Calculated properties

| formula | case | method | remark | 0 K thermochemical threshold energy [eV] |
|---|---|---|---|---|
| gas-phase ion-pair process e⁻ + Ru(CO)3(PF3) → Ru(CO)3⁺ + PF3⁻ + e⁻ | - | r2SCAN-D4//ωB97X-D3(BJ) | not checked against measurements | 9.62 |
| gas-phase dissociative electron attachment e⁻ + ZnEt(NH2) → Zn(NH2)⁻ + C2H5 | - | CCSD(T)//ωB97X-D3(BJ) | not checked against measurements | 1.89 |
| the gas-phase dissociative electron attachment e⁻ + GeH2(NHMe2) → GeH2⁻ + HNMe2 | - | PBE0-D3(BJ)//ωB97X-D3(BJ) | not checked against measurements | 0.09 |
| reaction InF(OH)2(g) + e⁻ → In(OH)2⁺(g) + F(g) + 2e⁻ | - | r2SCAN-D4//ωB97X-D3(BJ) | not checked against measurements | 12.29 |
| gas-phase dissociative electron attachment e⁻ + MeCH=NH → CH3CHN + H⁻ | parent molecule: ethanimine | B2GP-PLYP-D3(BJ)//ωB97X-D3(BJ) | not checked against measurements | 3.23 |
| the gas-phase dissociative ionization e⁻ + GaMe(NMe2)2 → Ga(NMe2)2⁺ + CH3 + 2 e⁻ | - | r2SCAN-D4//ωB97X-D3(BJ) | not checked against measurements | 9.31 |
| I-loss channel forming CoI2⁻ in DEA to gaseous CoI3 | - | CCSD(T)//ωB97X-D3(BJ) | not checked against measurements; some of this molecule's thresholds have a large triples correction | -1.88 |
| appearance of F⁺ from gaseous IF2 under electron impact (co-products: IF + 2 e⁻) | - | B2GP-PLYP-D3(BJ)//ωB97X-D3(BJ) | not checked against measurements | 19.43 |
| gas-phase dissociative ionization e⁻ + La(tBu)Cl2 → La(tBu)Cl + Cl⁺ + 2 e⁻ | - | r2SCAN-D4//ωB97X-D3(BJ) | not checked against measurements | 18.37 |
| the gas-phase dissociative ionization e⁻ + SiMe3(NCO) → SiMe3⁺ + NCO + 2 e⁻ | - | CCSD(T)//ωB97X-D3(BJ) | not checked against measurements | 11.65 |
| dipolar dissociation (DD) channel e⁻ + TaF2Cl3 → F⁻ + [TaFCl3]⁺ + e⁻ (gas phase) | - | CCSD(T)//ωB97X-D3(BJ) | not checked against measurements | 9.48 |
| gas-phase dissociative electron attachment e⁻ + SiMe2 → SiMe⁻ + CH3 | - | PBE0-D3(BJ)//ωB97X-D3(BJ) | not checked against measurements | 2.16 |
| gas-phase dissociative ionization e⁻ + SnH2(py) → SnH(py) + H⁺ + 2 e⁻ | py: pyridine | PBE0-D3(BJ)//ωB97X-D3(BJ) | not checked against measurements | 16.20 |
| gas-phase dissociative ionization e⁻ + GeHMeCl2 → GeHCl2⁺ + CH3 + 2 e⁻ | - | CCSD(T)//ωB97X-D3(BJ) | not checked against measurements | 11.58 |
| gas-phase dissociative ionization e⁻ + OEt → MeCHO⁺ + H + 2 e⁻ | parent molecule: ethoxyl radical | CCSD(T)//ωB97X-D3(BJ) | not checked against measurements; a structure keeps a stray imaginary mode | 10.84 |
| the gas-phase dissociative ionization e⁻ + C3H8 → C2H5 + CH3⁺ + 2 e⁻ | parent molecule: propane | r2SCAN-D4//ωB97X-D3(BJ) | - | 13.52 |
| gas-phase dissociative electron attachment e⁻ + Ga(OiPr) → Ga + OiPr⁻ | - | ωB97M-V//ωB97X-D3(BJ) | not checked against measurements | 2.37 |
| appearance of F⁺ from gaseous SiF4(NH3) under electron impact (co-products: SiF3(NH3) + 2 e⁻) | - | CCSD(T)//ωB97X-D3(BJ) | not checked against measurements | 24.28 |
| gas-phase dissociative electron attachment e⁻ + Mo(NtBu)H2 → Mo(NtBu)H⁻ + H | - | B2GP-PLYP-D3(BJ)//ωB97X-D3(BJ) | not checked against measurements; a ground state's spin is unsure; spin-contaminated | 2.00 |
| gas-phase dissociative ionization e⁻ + Zn(CH2SiMe3)Cl → Zn(CH2SiMe3) + Cl⁺ + 2 e⁻ | - | r2SCAN-D4//ωB97X-D3(BJ) | not checked against measurements | 17.67 |
| the gas-phase dissociative ionization e⁻ + GaMeEt → GaEt + CH3⁺ + 2 e⁻ | - | r2SCAN-D4//ωB97X-D3(BJ) | not checked against measurements | 11.64 |
| gas-phase dissociative ionization e⁻ + Y(OMe)3 → Y(OMe)2 + OCH3⁺ (rearranged) + 2 e⁻ | - | ωB97M-V//ωB97X-D3(BJ) | not checked against measurements | 11.92 |
| gas-phase dissociative electron attachment e⁻ + AsHPh → AsH + Ph⁻ | - | PBE0-D3(BJ)//ωB97X-D3(BJ) | not checked against measurements | 2.17 |
| appearance of Cl⁺ from gaseous ScFCl2 under electron impact (co-products: ScFCl + 2 e⁻) | - | r2SCAN-D4//ωB97X-D3(BJ) | not checked against measurements | 18.29 |
| dipolar dissociation (DD) channel e⁻ + Y(SiH3)Cl2 → Cl⁻ + [Y(SiH3)Cl]⁺ + e⁻ (gas phase) | - | r2SCAN-D4//ωB97X-D3(BJ) | not checked against measurements | 8.11 |
| the gas-phase dissociative ionization e⁻ + HfCl4(OH2) → HfCl3(OH2) + Cl⁺ + 2 e⁻ | - | B2GP-PLYP-D3(BJ)//ωB97X-D3(BJ) | not checked against measurements | 18.07 |
| gas-phase DI process e⁻ + AlCl2(NH3) → 2e⁻ + AlCl2⁺ + NH3 | - | CCSD(T)//ωB97X-D3(BJ) | not checked against measurements | 9.00 |
| gas-phase ion-pair formation e⁻ + Si(vinyl) → Si⁻ + C2H3⁺ + e⁻ | - | PBE0-D3(BJ)//ωB97X-D3(BJ) | not checked against measurements | 10.72 |
| gas-phase DI process e⁻ + SiF3(OSiH3) → 2e⁻ + SiF3⁺ + SiH3O | - | B2GP-PLYP-D3(BJ)//ωB97X-D3(BJ) | not checked against measurements | 15.32 |
| dissociative electron capture by gaseous BCl(OH) to form the BCl⁻ anion and neutral OH | - | PBE0-D3(BJ)//ωB97X-D3(BJ) | not checked against measurements | 4.71 |
| reaction WO2F(g) + e⁻ → WOF⁺(g) + O(g) + 2e⁻ | - | CCSD(T)//ωB97X-D3(BJ) | not checked against measurements; some of this molecule's thresholds have a large triples correction | 15.94 |
| dipolar dissociation (DD) channel e⁻ + SnH3(NH2) → H⁻ + [SnH2(NH2)]⁺ + e⁻ (gas phase) | - | ωB97M-V//ωB97X-D3(BJ) | not checked against measurements | 9.22 |